According to r²SCAN, greenockite (cadmium(II) sulfide) has a frequency of the lowest Γ-point optical mode (negative values denote imaginary frequencies) of 42.35 cm^-1.